First-principles data

HISS run on an O vacancy with added 2 F near the interface of amorphous SiO2 on amorphous InGaZnO4 (model 2), 6.6 Å into the amorphous InGaZnO4 from interface 1 (remark: one site in one model; not checked against measurements) finished: −ΔE for the capture of 2 free F atoms, with q = 0 before and after capture = 10.33 eV, total binding energy with respect to 2 isolated F atoms (positive = stable), Fermi level at the a-InGaZnO4 conduction band edge = 10.33 eV
r2SCAN meta-GGA run on oxygen vacancy after addition of 2 F in the near-interface region of Al2O3 (amorphous) on In2O3(001) (bixbyite), z = 1.9 Å into amorphous Al2O3, with z = 0 at interface 1 (remark: one site in one model; includes a wider rearrangement of the stack; a lower structure may be missing; not checked against measurements) finished: binding energy (positive if bound) relative to 2 free F atoms (Fermi level at the VBM of bixbyite In2O3) = 5.19 eV, binding energy (positive if bound) relative to 2 free F atoms (Fermi level at mid-gap of bixbyite In2O3) = 6.85 eV, binding energy (positive if bound) relative to 2 free F atoms (Fermi level at the CBM of bixbyite In2O3) = 8.52 eV
r2SCAN meta-GGA run on an O vacancy with added 2 F near the interface of amorphous HfO2 on amorphous In2O3, 5.4 Å into the amorphous HfO2 from interface 1 (remark: one site in one model; not checked against measurements) finished: −ΔE for the capture of 2 free F atoms, with q = 0 before and after capture = 12.47 eV
r2SCAN meta-GGA run on an O vacancy with added 2 F near the interface of orthorhombic Hf0.5Zr0.5O2(100) on amorphous SiO2, 0.7 Å into the orthorhombic Hf0.5Zr0.5O2 from interface 1 (remark: one site in one model; not checked against measurements) finished: −ΔE for the capture of 2 free F atoms, with q = 0 before and after capture = 12.02 eV, binding energy (positive if bound) relative to 2 free F atoms (Fermi level at the VBM of orthorhombic Hf0.5Zr0.5O2) = 4.33 eV, binding energy (positive if bound) relative to 2 free F atoms (Fermi level at mid-gap of orthorhombic Hf0.5Zr0.5O2) = 8.78 eV, binding energy (positive if bound) relative to 2 free F atoms (Fermi level at the CBM of orthorhombic Hf0.5Zr0.5O2) = 12.02 eV
HSE06 hybrid DFT run on an O vacancy with added 2 F near the interface of amorphous Al2O3 on β-Ga2O3(-201), 1.1 Å into the amorphous Al2O3 from interface 1 (remark: one site in one model; a lower structure may be missing; not checked against measurements) finished: binding energy (positive if bound) relative to 2 free F atoms (Fermi level at the VBM of β-Ga2O3) = 3.96 eV, binding energy (positive if bound) relative to 2 free F atoms (Fermi level at mid-gap of β-Ga2O3) = 8.16 eV
r2SCAN meta-GGA run on regular Si-Si bond with added 2 F near the interface of nitrided SiO2 on Si(001), d_int = 1.2 Å (in Si, from interface #1) (remark: one site in one model; not checked against measurements) finished: −ΔE for the capture of 2 free F atoms, with q = 0 before and after capture = 9.63 eV, binding energy (positive if bound) relative to 2 free F atoms (Fermi level at the VBM of Si) = 9.63 eV, binding energy (positive if bound) relative to 2 free F atoms (Fermi level at mid-gap of Si) = 9.63 eV, binding energy (positive if bound) relative to 2 free F atoms (Fermi level at the CBM of Si) = 9.63 eV
HSE06 hybrid DFT run on V_O + 2 F near the a-Al2O3/a-SiO2 interface, z = 1.2 Å into amorphous Al2O3, with z = 0 at interface 1 (remark: one site in one model; includes a wider rearrangement of the stack; not checked against measurements) finished: −ΔE for the capture of 2 free F atoms, with q = 0 before and after capture = 13.02 eV, total binding energy with respect to 2 isolated F atoms (positive = stable), Fermi level at the a-Al2O3 conduction band edge = 13.02 eV
r2SCAN meta-GGA run on V_O + 2 F near the a-Al2O3/a-InGaZnO4 interface, z = 1.5 Å into amorphous InGaZnO4, with z = 0 at interface 1 (remark: one site in one model; a nearby site is lower; a lower state of another sort isn't counted; a lower structure may be missing; not checked against measurements) finished: total binding energy with respect to 2 isolated F atoms (positive = stable), Fermi level at the a-InGaZnO4 valence band edge = 6.62 eV, total energy gain from adding 2 free F atoms, with the Fermi level in the middle of the gap of amorphous InGaZnO4 = 8.13 eV, total binding energy with respect to 2 isolated F atoms (positive = stable), Fermi level at the a-InGaZnO4 conduction band edge = 9.64 eV
HISS run on V_O + 2 F near the a-HfO2/a-InGa3Zn2O8 interface, z = 1.0 Å into amorphous HfO2, with z = 0 at interface 1 (remark: one site in one model; not checked against measurements) finished: −ΔE for the capture of 2 free F atoms, with q = +1 before and after capture = 9.47 eV, −ΔE for the capture of 2 free F atoms, with q = 0 before and after capture = 13.60 eV
r2SCAN+rVV10 run on S vacancy with added 2 F near the interface of amorphous SiO2 on monolayer MoS2, at a depth of 1.5 Å in single-layer MoS2 from interface 1 (remark: one site in one model; includes a wider rearrangement of the stack; a broken-symmetry spin state; the defect moves or rebonds away from this site; not checked against measurements) finished: −ΔE for the capture of 2 free F atoms, with q = -1 before and after capture = 8.10 eV, binding energy (positive if bound) relative to 2 free F atoms (Fermi level at the CBM of monolayer MoS2) = 8.10 eV
HSE06 hybrid DFT run on an O vacancy with added 2 F near the interface of amorphous HfO2 on amorphous InGaZn4O7, 2.7 Å into the amorphous InGaZn4O7 from interface 1 (remark: one site in one model; includes a wider rearrangement of the stack; not checked against measurements) finished: −ΔE for the capture of 2 free F atoms, with q = 0 before and after capture = 9.66 eV
r2SCAN meta-GGA run on O vacancy with added 2 F near the interface of Al2O3 on Al0.25Ga0.75N(0001), 1.1 Å into amorphous Al2O3 from interface 2 (N face, (000-1), of Al0.25Ga0.75N) (remark: one site in one model; a nearby site is lower; a lower state of another sort isn't counted; a lower structure may be missing; not checked against measurements) finished: binding energy (positive if bound) relative to 2 free F atoms (Fermi level at the VBM of Al0.25Ga0.75N) = 8.70 eV
HSE06 hybrid DFT run on V_O + 2 F near the a-HfO2/a-In3GaZn2O8 interface, z = 0.0 Å into amorphous HfO2, with z = 0 at interface 2 (remark: one site in one model; includes a wider rearrangement of the stack; a lower structure may be missing; not checked against measurements) finished: −ΔE for the capture of 2 free F atoms, with q = +2 before and after capture = 5.22 eV, total binding energy with respect to 2 isolated F atoms (positive = stable), Fermi level at the a-In3GaZn2O8 valence band edge = 5.22 eV, total energy gain from adding 2 free F atoms, with the Fermi level in the middle of the gap of amorphous In3GaZn2O8 = 6.21 eV, total binding energy with respect to 2 isolated F atoms (positive = stable), Fermi level at the a-In3GaZn2O8 conduction band edge = 8.47 eV
HSE06 hybrid DFT run on V_O + 2 F near the a-Al2O3/a-InGaZn4O7 interface, z = 0.7 Å into amorphous Al2O3, with z = 0 at interface 1 (remark: one site in one model; includes a wider rearrangement of the stack; not checked against measurements) finished: −ΔE for the capture of 2 free F atoms, with q = 0 before and after capture = 10.40 eV
HSE06 hybrid DFT run on oxygen vacancy with 2 incorporated fluorine atoms near the interface of monoclinic HfO2(001) on amorphous SiO2, at a depth of 0.2 Å in monoclinic HfO2 from interface 1 (remark: one site in one model; the defect moves or rebonds away from this site; includes a wider rearrangement of the stack; not checked against measurements) finished: binding energy (positive if bound) relative to 2 free F atoms (Fermi level at the VBM of monoclinic HfO2) = 1.91 eV, binding energy (positive if bound) relative to 2 free F atoms (Fermi level at mid-gap of monoclinic HfO2) = 7.59 eV
HSE06 hybrid DFT run on V_O + 2 F near the a-Al2O3/a-In3GaZn2O8 interface, z = 5.2 Å into amorphous Al2O3, with z = 0 at interface 1 (remark: one site in one model; not checked against measurements) finished: −ΔE for the capture of 2 free F atoms, with q = 0 before and after capture = 11.88 eV
HSE06 hybrid DFT run on V_O + 2 F near the a-HfO2/a-InGaZnO4 interface, z = 6.3 Å into amorphous InGaZnO4, with z = 0 at interface 1 (remark: one site in one model; a nearby site is lower; a lower state of another sort isn't counted; a lower structure may be missing; not checked against measurements) finished: total binding energy with respect to 2 isolated F atoms (positive = stable), Fermi level at the a-InGaZnO4 valence band edge = 3.83 eV, total energy gain from adding 2 free F atoms, with the Fermi level in the middle of the gap of amorphous InGaZnO4 = 6.46 eV